Simulation summary

crystal, space group, functional, calculated band gap [eV]
CuPO4, No. 82, HSE06, 1.8
C11H10N2, No. 2, HSE06, 4.4
Sr3PdSi2, P21/c, HSE06, 0.2
Nb2CSb2, No. 166, HSE06, 0.0
GaIr2O6, No. 150, r2SCAN, 0.0
KCeCoS3, No. 63, HSE06, 1.2
BaNiAtO6, No. 5, HSE06, 2.2
LuCrO3, No. 62, HSE06, 4.5